orthorhombic TiSi (titanium silicide) (No. 63), neutral O interstitial defect, Ti-rich limit, 24-atom supercell
functional: SevenNet-l3i5 (machine-learned potential)
formation energy E_f: -2.88 eV